Calculated properties

porous OSG low-k dielectric (SiCOH) with Si:CH3 = 3:2 (represented by Si27C18O45H54), one HF molecule by transition-state theory on PBE0-D3(BJ) on r2SCAN+rVV10 geometries (remark: not checked against measurements; the glass is a bond-switching model; may hold only below about 10^4 Pa; uncertain by an order of magnitude or more; a real film may be far more permeable; in some cells the top is approximate, as no saddle converged, or a lower path may be missing, or one of the path's saddles is unconfirmed, so the barrier may be too low) -> 5-cell median of log₁₀ permeability at 25 °C in the dilute limit, with permeability in mol·m/(m²·s·Pa) -11.1